* cubic iron(110)/trigonal CaO2H2(0001), fit 2: r²SCAN+rVV10 with HSE06 band edges (remark: this method failed a lab check: a barrier's change between two metals on one substrate) Schottky barrier height for electrons 2.66 eV, Schottky barrier height for holes 3.48 eV
* cubic beryllium sulfide (110)/silica(110) [I-42d]: r²SCAN+rVV10 with HSE06 band edges valence band offset (BeS relative to SiO2) 2.46 eV, conduction band offset (BeS relative to SiO2) -1.29 eV